Task: estimate the rev-vdW-DF2 result for Pd2Zn (space group Pnma) (remark: not checked against measurements; counts from a falsely ferromagnetic state of an element).
Answer: free energy of formation at 200 °C from harmonic phonons -0.448 eV atom⁻¹, free energy of formation at 300 °C from harmonic phonons -0.446 eV atom⁻¹ and free energy of formation at 400 °C from harmonic phonons -0.444 eV atom⁻¹

Q: What does PBEsol (partly with r2SCAN force constants) + T-matrix and Boltzmann transport give for Na_Hf in monoclinic hafnium(IV) oxide (space group P21/c) (-3 charge state, excluding phonon scattering by free carriers, isotropic average) (remark: the same calculation in r2SCAN missed its lab check on dopants that give free carriers; the defect's scattering is probably a little low; the host's anharmonic force constants fit less well than usual)?
A: The lattice thermal conductivity (LTC) with 1 × 10^17 defects/cm^3 at T = 300 K is 13.1 W/m-K, the phononic thermal conductivity at 300 K with 1 × 10¹⁸ defects per cubic centimeter is 13.1 W/m-K, the lattice thermal conductivity at 300 K for a defect concentration of 1 × 10¹⁹ cm⁻³ is 12.7 W/m-K, the lattice thermal conductivity at 300 K for a defect concentration of 1 × 10²⁰ cm⁻³ is 10.2 W/m-K and the k_L (300 K, defect conc. 1e21 cm⁻³) is 5.08 W/m-K.

Q: What does r²SCAN give for Si_i in titanium disilicide (space group Fddd) (a < b < c axis setting) (remark: a host atom left its site as it relaxed; another form has nearly the same energy)?
A: The point-defect relaxation volume from a 192-site supercell calculation is 18.3 Å^3, the minimum interatomic distance between the defect atom and Si is 2.24 Å and the Bader charge of the Si defect atom is -0.81 e.

Task: estimate the r²SCAN result for one F atom replacing one O atom in amorphous Ga-Zn oxide (Ga:Zn atomic ratio 5:1) (on a host O site, original nearest neighbours Ga (1.81 Å), Ga (1.84 Å) and Zn (2.08 Å)) (remark: a learned potential made the glass; not checked against measurements; one site in one model).
Answer: charge-state transition level (+/−) under the CBM -0.34 eV

Q: What does rev-vdW-DF2 give for the reaction Mo(cyclo[CCHCHCHCH])(Cp)* → Mo(Cp)* + cyclo[CCHCHCHCH]* on Si-terminated tetragonal MoSi2(112) (remark: this method puts whole depositions too far uphill)?
A: The surface reaction energy ΔE, each adsorbate in its own cell is -1.00 eV.

Task: estimate the HSE06 on r2SCAN+rVV10 geometries result for Y(Hf) substitutional point defect at the 180° domain wall with (100) wall plane in FE orthorhombic Pca2_1 Hf0.5Zr0.5O2 (tetragonal pattern preserved, polar layers aligned, layered cation ordering alternating along c, charge state -1, defect at (0, 0, 0) in the nonpolar parent cell, one defect per 51 Å² of wall area, wall motion with O remaining inside its cation tetrahedron) (remark: not checked against measurements; depends on the cell's width).
Answer: intrinsic domain-wall motion barrier (no defect) for the same wall area 0.297 eV

Q: What does r2SCAN+rVV10 give for the reaction APTES → Si(OEt)2(C3H8N)* + OEt* (APTES = (3-aminopropyl)triethoxysilane) on bare W(110) surface (surface cell area 1.13 nm²) (remark: not checked against measurements)?
A: The ΔE_rxn (separated reactants → adsorbed products, surface annealed) is -4.10 eV.

Q: What does RPBE ΔSCF on r2SCAN+rVV10 geometries give for a Hf atom (bonded to 4 Cl, and to Ni of the surface) of intact adsorbed HfCl4 on bare NiAl(110) (coverage 1.08 per nm²) (remark: not checked against measurements; less sure for a transition metal in a compound)?
A: The work-function-corrected Hf 4f7/2 binding energy shift vs. Hf with 4 bonded Cl neighbours in HfCl4 vapour (Φ of the adsorbate-free surface added) is -3.45 eV.

Task: estimate the ωB97M-V//r2SCAN+rVV10 result for AlCl3 on α-cristobalite SiO2(101) with 4.9 F/nm² (not dissociated, surface concentration 0.61E14 cm-2) (remark: not checked against measurements).
Answer: binding energy relative to ½ Al2Cl6 (negative = more stable than ½ Al2Cl6) -0.04 eV

Q: What does scalar-relativistic Hartree-Fock give for a two-atom system of uncharged Ge and Ru in free space (most stable electronic state found, E = 0 for the dissociated atoms) (remark: not checked against measurements)?
A: The pair potential V(r) at r = 0.7 Å is 641.0 eV, the pair potential V(r) at r = 0.8 Å is 389.9 eV, the pair potential V(r) at r = 0.9 Å is 246.3 eV, the pair potential V(r) at r = 1 Å is 157.7 eV, the pair potential V(r) at r = 1.1 Å is 101.8 eV and the pair potential V(r) at r = 1.2 Å is 65.29 eV.

Q: What does transition-state theory on rev-vdW-DF2//r2SCAN+rVV10 give for the reaction SiH3CH3(g) → SiH2CH3* + H* (dissociative adsorption) at the two atoms of one dimer (bare Si and bare Si) on otherwise Cl-covered Si(001)-2×1 (2.36 nm² cell) (remark: r2SCAN+rVV10 missed its lab check on barriers)?
A: The log₁₀ of the first-order rate constant for reaction from the adsorbed state, in s⁻¹, at 800 °C is 11.1 and the log₁₀ of the first-order rate constant for reaction from the adsorbed state, in s⁻¹, at 1000 °C is 11.3.

Task: estimate the transition-state theory on optB88-vdW//r2SCAN+rVV10 result for SiCl4 adsorbed on amorphous Al2O3 surface bearing 7.2 OH groups per nm² (surface cell area 1.11 nm²) (remark: not checked against measurements; includes a surface proton's move; one patch of a glass that a learned potential made; the slab has a lower form).
Answer: activation energy for molecular desorption from the Arrhenius equation at 250 °C 0.72 eV, decadic logarithm of the molecular desorption rate constant in s⁻¹ at 150 °C 8.4, decadic logarithm of the molecular desorption rate constant in s⁻¹ at 250 °C 10.0, decadic logarithm of the molecular desorption rate constant in s⁻¹ at 350 °C 11.1 and decadic logarithm of the molecular desorption rate constant in s⁻¹ at 450 °C 11.9

Q: What does r²SCAN give for an In atom (bonded to 5 O; to 6 O without the defect; 2.47 Å from the defect) at an O vacancy (charge 0; the missing O was bonded to 2 In and 1 Ga; nearest metals In at 1.5 Å, Ga at 1.7 Å, In at 2.5 Å, Zn at 3.2 Å and In at 3.5 Å) in low-density amorphous InGaZnO4 (5.53 g/cm³) (remark: not checked against measurements; a learned potential made the glass; with the core hole its sign may differ)?
A: The In 1s BE shift (initial state only) vs. mean In BE of the defect-free film is 0.32 eV and the initial-state chemical shift of the In 1s XPS binding energy from the same atom's defect-free value is 0.30 eV.

Task: estimate the r²SCAN result for the Cu vacancy on Al/Cu-terminated C2/m CuAl(001) (ideal cut, lowest-energy termination, cell with β = 125°) (remark: not checked against measurements).
Answer: ν_0 along [0-10] from the Vineyard formula 7.7 THz and abs(ν‡), imaginary mode at the transition state, along [0-10] 1.9 THz

Task: estimate the RPBE ΔSCF on r2SCAN+rVV10 geometries result for an F atom (in C2F3O2; bonded to C; one of 3 alike) of reacted CF3COOH (split into C2F3O2 (on Mo) and H (on Mo)) on Mo(110), with half a layer of O in threefold hollows (2×1) (coverage 0.89 per nm²) (remark: its lab check passed, but had no case like this; other products may be lower).
Answer: binding energy of the F 1s photoemission line (zero at the Fermi level, calibrated using one measured line) 688.00 eV

Q: What does RPBE//rev-vdW-DF2 give for decomposition of adsorbed RuO(OH) to adsorbed RuO and adsorbed OH on the Ru(0001) surface (remark: this method puts whole depositions too far uphill)?
A: The surface reaction energy ΔE, each adsorbate in its own cell is 0.14 eV.

Task: estimate the HSE06 on r2SCAN+rVV10 geometries result for Al0.75Sc0.25N in the flat-layer P6_3/mmc-type hexagonal structure (planarity imposed), 16.7% of cation sites occupied by Y (pinned to the wurtzite polymorph's (0001) surface mesh, biaxial in-plane strain of 0%, cation disorder from a single Al28Sc12Y8N48 SQS) (remark: not checked against measurements).
Answer: film energy relative to the wurtzite-type film 232.9 meV per formula unit

Q: What does r2SCAN+rVV10 give for a short-circuited SrMoO3(001)/wurtzite AlN(0001)/SrMoO3(001) capacitor with MoO2-terminated electrodes (8 cation planes thick, cubic perovskite SrMoO3 strained to fit the film, single domain, planes counted from the interface that the polarization points away from) (remark: not checked against measurements; an electrode reconstructed; an interface reacted)?
A: The out-of-plane component of the cation–anion relative polar displacement for cation layer 7 is 0.57 Å and the out-of-plane component of the cation–anion relative polar displacement for cation layer 8 is 0.56 Å.

Task: estimate the rev-vdW-DF2 result for the Hf-Al compound Hf4Al3 (space group P6/mmm).
Answer: harmonic formation enthalpy at 298 K -0.388 eV atom⁻¹

Q: What does RPBE on r2SCAN+rVV10 geometries give for one K atom on free-standing monolayer InSe with one Se vacancy in the upper face (remark: not checked against measurements)?
A: The permeation barrier through the sheet from the upper side, relative to the adsorption site where the atom lands is 3.13 eV and the energy barrier for penetration through the sheet from below, measured from the landing site is 3.35 eV.

Q: What does ωB97M-V/C-PCM//B3LYP-D4 give for the Si(NHSiH3)2(NH2)-NHSiH3 + H3O⁺ acid hydrolysis reaction in water (Si–N cleavage, silicon nitride cluster model) (1 M etchant, 3 more waters treated explicitly, associative channel) (remark: this method missed its lab check; ωB97M-V's Si-N barriers are far below those from measured etch rates)?
A: The activation free energy at 25 °C (largest rise from the reactants or any earlier minimum) is 45.5 kJ/mol and the log10 of the Eyring rate constant per bond (s⁻¹) at 25 °C and 1 M etchant is 4.8.

Task: estimate the HSE06-D3(BJ)//r2SCAN+rVV10 result for the reaction H(g) + CH3* → CH2* + H2(g) (abstraction by a radical) at a surface C atom at a step's edge on otherwise H-passivated 4H-SiC(0001) surface with bilayer-high steps (H* on an C next to the site, 2.62 nm² cell) (remark: not checked against measurements).
Answer: reactant adsorption energy (negative if bound) -0.01 eV, energy of reaction between isolated reactants and isolated products -0.32 eV, pre-desorption reaction energy, from separated reactants to adsorbed products -0.36 eV and E_des (product) 0.05 eV

Task: estimate the binary-encounter-Bethe (BEB) theory on Hartree-Fock orbitals with an ωB97M-V threshold result for gaseous AlCl2Br (name: bromodichloroaluminium) (remark: not checked against measurements).
Answer: Maxwell-averaged electron ionisation rate coefficient ⟨σv⟩ at T_e = 2 eV 1.9e-16 m³/s, Maxwell-averaged electron ionisation rate coefficient ⟨σv⟩ at T_e = 3 eV 2e-15 m³/s, Maxwell-averaged electron ionisation rate coefficient ⟨σv⟩ at T_e = 5 eV 1.5e-14 m³/s and Maxwell-averaged electron ionisation rate coefficient ⟨σv⟩ at T_e = 10 eV 8.5e-14 m³/s

Task: estimate the PBE0-D3(BJ)/SMD//B3LYP-D4 with no outer waters and a literature proton hydration energy result for the aqueous half-reaction [FeCl(H2O)5]²⁺ + e⁻ ⇌ [FeCl(H2O)5]⁺ (remark: the same calculation in ωB97M-V/SMD missed its lab check; the method's mean absolute error on like measurements is 0.38 V).
Answer: standard reduction potential vs. SHE 1.23 V

Task: estimate the GGA-PBEsol result for HfIr3 (space group Pm-3m) (remark: not checked against measurements).
Answer: λ 0.386, electron–phonon transport coupling parameter 0.396 and ω_ln (log-averaged phonon frequency) 15.3 meV

Q: What does PBE0-D3(BJ)//ωB97X-D3(BJ) give for the gas-phase dissociation RhCp(NH3) → RhCp + NH3 (remark: not checked against measurements)?
A: The 0 K bond dissociation energy is 1.05 eV.

Q: What does scalar-relativistic MP2 give for a two-atom system of uncharged Ru and Lu in free space (lowest electronic state found, head-on collision, vs. center-of-mass energy) (remark: not checked against measurements; less sure, as one determinant describes the pair poorly; far from CCSD(T), as second order isn't enough)?
A: The distance of closest approach at 1 eV is 1.648 Å, the distance of closest approach at 3 eV is 1.599 Å and the distance of closest approach at 10 eV is 1.496 Å.

Task: estimate the r2SCAN+rVV10 result for Ti-doped orthorhombic Pbcn Hf0.5Zr0.5O2 with 18.8% of cation sites doped (stress-free, Hf13Zr13Ti6O64 SQS supercell, one configuration).
Answer: Bader charge of Ti (average) 2.38 e, Bader charge of Hf (average) 2.73 e, Bader charge of Zr (average) 2.70 e and Bader charge of O (average) -1.33 e

Task: estimate the ωB97M-V//ωB97X-D3(BJ) result for gaseous NiHCl⁻ (anion of: chlorohydridonickel).
Answer: ground-state 2S + 1 value 2

Task: estimate the ωB97M-V//ωB97X-D3(BJ) result for the dissociation of gas-phase SnCl2Br⁺ into SnClBr⁺ and Cl (remark: not checked against measurements).
Answer: fragmentation energy at 0 K 3.08 eV

Q: What does PBEsol ΔSCF on r2SCAN+rVV10 geometries give for a Hf atom (in C7H12HfNO; bonded to O, N and 5 C, and to 2 O of the surface) of the adsorbed product of the step O-Hf(C5H5)(NMe2)2* + H2O → O-Hf(C5H5)(NMe2)(OH)* + HNMe2 (earlier: HfCp(NMe2)3 binds at O-H and loses NMe2 as HNMe2) on hydroxylated monoclinic ZrO2(-111), with 4.5 bridging OH per nm² (coverage 0.75 per nm²) (remark: its lab check passed, but had no case like this; its calibration, in a metal, may not carry over; the product may have lower forms; less sure for a transition metal in a compound)?
A: The Hf 4f7/2 core-electron binding energy (CEBE) from the adsorbate-free substrate's vacuum level on a scale anchored to one measured line is 20.52 eV.

Q: What does PBE0-D3(BJ) give for gaseous Sc(mmp)3 (mmp: 1-methoxy-2-methyl-2-propoxo)?
A: The min. d(Sc-O) (central atom–ligand) is 1.963 Å, the d_max(Sc-O), center to ligand is 2.392 Å, the IAO partial charge of the central Sc atom is 1.38 e and the Q_Bader of the central Sc is 2.13 e.